{"formula": "Tl₂HfBr₅I", "sg": "I4mm, #107", "xc": "M11", "threshold energy for strong absorption (10 per micrometer) [eV]": 8.757, "reflectance at 589 nm [%]": 7.996, "589 nm refractive index": 1.788, "optical extinction coefficient at a wavelength of 589 nm": 0.000, "193 nm refractive index": 1.994, "optical extinction coefficient at a wavelength of 193 nm": 0.000}